* cubic CsNiCrBr6 (F-43m): r²SCAN+U volume 30.4 Å³ per atom
* orthorhombic Bi2CuO2Br3 (Imm2): r²SCANh computed lowest direct bandgap 0.52 eV, ρ_calc 7.26 g cm⁻³, energy above the convex hull of competing phases 57 meV/atom
* tetragonal RhRuO4 (I4_1md): DFT (r2SCAN) largest atomic magnetic moment 0.60 μ_B, magnetization 0.00 T, spin polarization ratio at the Fermi energy (absolute value) 0.0 %, lowest energy among non-FM spin configurations, referenced to FM -21.3 meV per magnetic atom
* CeMg2C2 (P-3m1): DFT (r2SCAN) modulus of elasticity in shear 79 GPa, Young's modulus 193 GPa